| Crystal | Space group | Method | Result |
|---|---|---|---|
| CaCoTc2O6 | R3 | r2SCAN+U | formation energy -2.0 eV per atom |
| Cu2CoO4 | P-1 | the learned potential PET-OMATPES (at r2SCANh's structures) | formation energy by a learned potential -0.937 eV per atom; pressure by a learned potential at DFT's cell 2.4 GPa |